First-principles data

Q: What does PBE0-D3(BJ) give for gaseous ZrBr2 (remark: a ground state's spin is unsure)?
A: The distance from the central Zr to the ligand Br atom is 2.495 Å, the IAO net atomic charge on the central zirconium atom is 0.77 e and the Q_Bader of the central Zr is 1.31 e.